Calculations on Mg_Ti in trigonal titanium niobium silicide (TiNbSi) in P31m (substituted fraction x = 1/9) with r2SCAN yield a substitution energy of 0.91 eV. With PBEsol, we obtain for neutral Ti_Zr in tetragonal hafnium zirconium titanium silicide (HfZr4TiSi4) in P4/m (supercell of 30 atoms) a DOS within ~0.4 eV of EF of 0.781 states/eV per atom. With PBEsol+DMFT, we obtain for Hf_Ta in orthorhombic intermetallic TaCo5 in Cmmm (substituted fraction x = 1/6) a largest screened d-shell local moment in the paramagnetic phase of 0.601 μ_B and a maximum instantaneous local moment of a d shell of 1.551 μ_B. Calculations on a neutral La vacancy in SrLa2Rh9 in R-3m (36-atom cell) with PBEsol yield a DOS within ~0.4 eV of EF of 1.214 states/eV per atom.